Formula & Space group & System & Method & Remark & Electron effective mass [m₀] \\
\hline
Al1 Rb1 Te2 & No. 140 & - & GGA-PBEsol & - & 0.34 \\
MgCdZn3O5 & R3m & - & GGA-PBEsol & - & 0.14 \\
Hf1 Mg1 O6 Sc2 & No. 146 & - & GGA-PBEsol & doubtful & 2.12 \\
Br3 Cl1 Pt1 & No. 9 & - & HSE06+D3(BJ) & - & 2.17 \\
Cd4 Pb1 S1 Te4 & No. 160 & - & GGA-PBEsol & - & 0.19 \\
InGa3AlN5 & R3m & - & r²SCAN & - & 0.17 \\
Li2AlRhO4 & P2/m & - & r2SCAN+D3(BJ)-ATM & - & 1.07 \\
MgSnF6 & Fm-3m & - & LAK & - & 0.60 \\
Mg3 S2 Te2 Zn1 & No. 5 & - & GGA-PBEsol & - & 0.18 \\
Mo4 S7 Se1 & No. 8 & - & HSE06+D3(BJ) & doubtful & 0.50 \\
Ca2 Cl2 Hg1 O2 & No. 12 & - & r2SCAN+D3(BJ) & - & 0.64 \\
Mg2 Se7 Zn5 & No. 160 & - & r²SCAN & - & 0.15 \\
Na2TiSe3 & Imm2 & - & optB88-vdW & - & 2.18 \\
Al1 Cd1 P1 S1 & No. 160 & - & GGA-PBEsol & - & 0.17 \\
Al3 S4 Sb1 Se2 & No. 8 & - & r²SCAN & - & 1.37 \\
Lu1 Nb1 O8 Si2 & No. 119 & - & r²SCAN & doubtful: two programs disagree under PBEsol & 2.34 \\
O6 Sc2 Sr3 & No. 139 & - & GGA-PBEsol & - & 1.31 \\
HgBiOTe & C2 & - & r²SCAN & doubtful: the gap is so narrow that the bands may be inverted & 0.34 \\
Cu1 Mg1 O4 Zn2 & No. 25 & - & r2SCAN-L & - & 1.09 \\
rosiaite-type calcium metaantimonate & - & -4.5% biaxial strain in the (0001) plane & mBJ & - & 0.60 \\
Hg3 Mg5 S5 Se3 & No. 156 & - & GGA-PBEsol & doubtful: the gap is so narrow that the bands may be inverted & 0.08 \\
Al7 As6 N1 & No. 146 & - & AK13 & - & 0.40 \\
Be2 Cd1 Te5 Zn2 & No. 160 & - & HSE & - & 0.15 \\
Ag1 Cl2 Li1 & No. 122 & - & r²SCAN & - & 0.45 \\